Calculated properties

Fe2CoAu (Pmmm), (110) surface, 6.5 Å film by DFT-PBE => magnetic moment 1.89 μB/atom
gamma-Ni, (001)-oriented surface, 5.2 Å thick film by DFT (LDA) => magnetic moment 0.71 μB/atom
Fe$_2$TeSO$_8$F$_2$ (C2, monoclinic) by DFT-r2SCAN (remark: not the ground state) => magnetic moment 0.71 μB/atom
L12 Ni$_3$Al, (111)-oriented surface, 6.1 Å thick film by optB88-vdW => magnetic moment 0.16 μB/atom
Fe, (001) film, ≈7 Å thick, Fe → Ti substitution at the outermost Fe sites by WC (remark: doubtful) => magnetic moment 0.85 μB/atom
Fe$_3$Ni$_2$ (C2/m, monoclinic), (100)-oriented surface, 11.3 Å thick film by DFT (LDA) (remark: doubtful: the cells may differ in a second way, such as a distortion that only some of them made, so their differences needn't come from the stated change) => magnetic moment 1.83 μB/atom
hexagonal Laves phase NbFe$_2$ by DFT-PBEsol (remark: doubtful) => magnetic moment 0.13 μB/atom
CoRhAl (P3m1, trigonal) by revPBE => magnetic moment 0.36 μB/atom
TiWNi$_2$ (P4/mmm, tetragonal) by r2SCAN+rVV10 => magnetic moment 0.16 μB/atom
alpha-TiCl3 (R-3) by DFT (LDA) => magnetic moment 0.25 μB/atom
VNbO$_4$ (Imm2, orthorhombic), (100)-oriented surface, 6.0 Å thick film by optB88-vdW => magnetic moment 0.33 μB/atom
NiBr$_2$ (R$\bar{3}$m, rhombohedral), sheet, N = 3 layers by LDA (VWN) => magnetic moment 0.67 μB/atom
Mn$_3$Al (Fm$\bar{3}$m, cubic), (110)-oriented surface, 4.0 Å thick film by DFT (LDA) (remark: not the ground state; doubtful: the cells may be in different spin or electronic states, so their differences needn't come from the stated change) => magnetic moment 0.71 μB/atom
MnS, (001) film, ≈12 Å thick, Mn → Fe substitution at the outermost Mn sites by DFT-PBEsol => magnetic moment 1.85 μB/atom
B2 CoFe (Pm$\bar{3}$m, cubic), (110)-oriented surface, 12.1 Å thick film by DFT (LDA) => magnetic moment 2.21 μB/atom
H$_4$MnO$_2$Br$_2$ (C2/m, monoclinic) by DFT-PBE => magnetic moment 0.56 μB/atom
NiAs-type CrTe by DFT-HSE06 => magnetic moment 2.00 μB/atom [expt.: saturation moment per atom = 1.23 μB (B8_1 (NiAs type), given as 2S)]
Cr2MoS6 (C2/m), sheet, 2 layers by DFT-r2SCAN => magnetic moment 0.33 μB/atom
CoNi (P4/mmm, tetragonal), (110)-oriented surface, 3.5 Å thick film by DFT-PBEsol => magnetic moment 1.28 μB/atom
RhCo$_2$ (Immm, orthorhombic), (010)-oriented surface, 9.0 Å thick film by DFT-PBEsol => magnetic moment 1.55 μB/atom
HgMnO$_3$ (Pm$\bar{3}$m, cubic) by DFT-r2SCAN => magnetic moment 0.61 μB/atom
CoPdNi (P3m1), (11-20) surface, 6.5 Å film by RPBE => magnetic moment 0.99 μB/atom
MnZn4Se5 (R3m), (11-20) surface, 4.1 Å film by DFT-r2SCAN => magnetic moment 0.50 μB/atom
VFe$_2$Co (P4/mmm, tetragonal), (110)-oriented surface, 6.1 Å thick film by DFT-PBEsol (remark: doubtful) => magnetic moment 1.11 μB/atom